Crystal  System  Method  Remark  log₁₀ D_q (cm² s⁻¹), q = +2, at 100 °C  log₁₀ D_q (cm² s⁻¹), q = +2, at 200 °C  log₁₀ D_q (cm² s⁻¹), q = +2, at 300 °C  log₁₀ D_q (cm² s⁻¹), q = +2, at 400 °C
missing oxygen atom in amorphous In-Ga-Zn oxide with In, Ga and Zn in the atomic ratio 1:2:1  171-atom sample no. 8  HSE06 + transition-state theory with r2SCAN prefactors  a learned potential made the glass; not checked against measurements; corrected for the glass's own relaxation  -20.1  -16.2  -13.6  -11.8